At the r2SCAN level, B on Al's site next to Mg on Al's site in wurtzite AlN (space group P63mc) (charge -1) (remark: such values missed their lab check) shows an initial-state N 1s binding-energy shift from the perfect crystal (one atom 1.0 Å from the defect's centre) of -0.72 eV, an initial-state N 1s binding-energy shift from the perfect crystal (one atom 2.3 Å from the defect's centre, the lower in value of 2 sorts there) of -0.19 eV, an initial-state N 1s binding-energy shift from the perfect crystal (one atom 2.3 Å from the defect's centre, the higher in value of 2 sorts there) of -0.12 eV, an initial-state N 1s binding-energy shift from the perfect crystal (one atom 2.6 Å from the defect's centre, the lower in value of 2 sorts there) of -1.25 eV, an initial-state N 1s binding-energy shift from the perfect crystal (one atom 2.6 Å from the defect's centre, the higher in value of 2 sorts there) of -1.10 eV and an initial-state N 1s binding-energy shift from the perfect crystal (one atom 3.1 Å from the defect's centre) of -0.14 eV.
According to r2SCAN, the P-P pair (PSi–PSi) in Si₂N₂O (space group Cmc2₁, no. 36) (net charge -2 e) (remark: such values missed their lab check) has an initial-state N 1s binding-energy shift from the perfect crystal (one atom 1.5 Å from the defect's centre) of -2.51 eV, an initial-state O 1s binding-energy shift from the perfect crystal (one atom 1.8 Å from the defect's centre) of -1.76 eV, an initial-state N 1s binding-energy shift from the perfect crystal (one atom 1.9 Å from the defect's centre) of -1.74 eV, an initial-state N 1s binding-energy shift from the perfect crystal (one atom 2.1 Å from the defect's centre) of -3.79 eV, an initial-state Si 2p binding-energy shift from the perfect crystal (one atom 2.5 Å from the defect's centre) of -1.56 eV and an initial-state Si 2p binding-energy shift from the perfect crystal (one atom 2.8 Å from the defect's centre) of -1.56 eV.